First-principles data

- Cs2UO2Cl4 (cesium uranyl tetrachloride) in C2/m, no. 12, biaxial ε∥ = +4.5%, (010) plane: r2SCAN (remark: doubtful: two programs disagree under PBEsol) minimum first-shell distance around Cs 3.518 Å
- Cs4Rb4ZnHgBi4 in C2/m, no. 12: HSE06 minimum first-shell distance around Cs 3.872 Å, first-shell Cs bond distance (max.) 4.549 Å